Computed values

r2SCAN on r2SCAN+rVV10 geometries gives an O atom (in C2H7HfO2; bonded to C and Hf; accepting an H bond from O; one of 2 alike) of the adsorbed product of the step O-Hf(OMe)3* → O-HfH(OMe)2* + H2C=O (earlier: Hf(OMe)4 monomer binds at O-H and loses OMe as MeOH) on α-cristobalite SiO2(101) surface with 4.9 single silanol groups per nm² (surface coverage 0.61 nm⁻²) (remark: the product may have lower forms) a net Bader charge of the oxygen atom in the ground state of -1.24 e, a Bader atomic charge q(O) in the core-hole final state, hole charge counted of -0.71 e, an increase in the adsorbate's Bader electron population with the core hole (an overestimate of the charge transfer) of 0.16 and a range (max − min) of O 1s shifts over like atoms in the initial-state approximation of 0.23 eV.

r2SCAN on r2SCAN+rVV10 geometries gives a surface O atom (bonded to 3 Hf, and to Si of the adsorbate; 1.1 Å below the adsorbate-free surface's top heavy atom) beside the adsorbed product of the step O-H* + Si2Cl6 → O-Si(SiCl3)Cl2* + HCl (SiCl3 = trichlorosilyl) on hydroxylated monoclinic HfO2(-111), with 2.3 terminal OH and 2.3 bridging OH per nm² (coverage 0.76 per nm²) (remark: the product may have lower forms) a net Bader charge of the oxygen atom in the ground state of -1.50 e and a Bader atomic charge q(O) in the core-hole final state, hole charge counted of -0.91 e.